We ran HSE06 hybrid DFT on SrAlGeF in #156 and found that its calculated least direct gap is 1.91 eV.
When Ti₃Sn in #63 (wavelength: 633, thickness: 10) is calculated with PBEsol, for the best-conducting or the mean polarisation (remark: above a zero of ε1 at 1.60 eV that is too damped to count), the energy of the lowest plasmon for the best-conducting or the mean polarisation is 17.09 eV.
When TiFePd₆ in #123 is calculated with r2SCAN+rVV10, the density is 10.67 g/cm³, the energy above competing phases is 2 meV/atom, the cohesive energy is 4.97 eV/atom and the states at Fermi level is 0.37 per eV per atom.
We ran r2SCAN+rVV10 on Y₃Bi₂Te in #71 (wavelength: 1310, thickness: 10) and found that its contrast of the reflectance between polarisations at 1310 nm is 13 points.
When OsSn(110) surface in #198 is calculated with r2SCAN meta-GGA (remark: may be polar), the surface energy is 1.19 J/m².
When Bi₄SnTe₇ in #164 is calculated with HSE06 hybrid DFT, the calculated least direct gap is 0.67 eV.
We ran Boltzmann equation in r2SCAN+rVV10, with Hg's mass set to 24.3 on Mg₃HgTe₄ in #121 (temperature: 300, mass of: Hg, mass: 24.3) and found that its mean lattice thermal conductivity at 300 K by the Boltzmann equation in r2SCAN, with one element's mass changed is 5.35 W/(m K), its lattice thermal conductivity in its best direction at 300 K by the Boltzmann equation in r2SCAN, with one element's mass changed is 5.41 W/(m K), its lattice thermal conductivity in its worst direction at 300 K by the Boltzmann equation in r2SCAN, with one element's mass changed is 5.32 W/(m K), its ratio of the best direction's lattice thermal conductivity to the worst's at 300 K by the Boltzmann equation in r2SCAN, with one element's mass changed is 1.02, its mean lattice thermal conductivity with one isotope of each element at 300 K by the Boltzmann equation in r2SCAN, with one element's mass changed is 5.44 W/(m K) and its mean width of the phonons, as a share of their frequency, at 300 K by the Boltzmann equation in r2SCAN, with one element's mass changed is 2.37 %.
We ran r2SCAN's bands fitted to HSE06's (with spin-orbit coupling) on SiSe in #14 (temperature: 600, bands: hse06, carriers: holes, doping: 19) and found that its band gap of the bands used, in HSE06 with spin-orbit coupling is 1.00 eV.
When Ba₃Mo₂O₇ in #139 is calculated with r2SCAN0, the net magnetic moment is 0.00 μB per atom.
We ran r2SCAN meta-GGA on BaAl₂Ti₂O₈(0001) surface in #147 and found that its surface energy is 0.60 J/m².
We ran r2SCAN, harmonic on Ba₂Ge₅Si₃O₁₈ in #174 and found that its lowest optical phonon at Γ (negative if imaginary) by r2SCAN is 63 cm⁻¹, its highest phonon at Γ without the LO shift by r2SCAN is 1088 cm⁻¹, its lowest phonon among the waves that double the cell (negative if imaginary) by r2SCAN is -28 cm⁻¹, its most imaginary phonon (negative, or 0 if there is none) by r2SCAN is -28 cm⁻¹ and its top of the phonon spectrum by r2SCAN is 1133 cm⁻¹.
We ran r2SCAN meta-GGA on MgCd₃Se₄(102) surface in #121 and found that its surface energy is 0.41 J/m².
We ran HSE06 hybrid DFT on In2TeSe4 in C2/m and found that its calculated least direct gap is 1.78 eV.
We ran r2SCAN meta-GGA on TiVB₄ in #191 and found that its shear modulus is 262 GPa and its Young's modulus is 598 GPa.
When YbS₂ in #70 is calculated with r2SCAN+D4, the formation energy is -1.69 eV per atom.
When BaSbSe2F in P-1 is calculated with HSE06 hybrid DFT, the calculated least direct gap is 2.11 eV.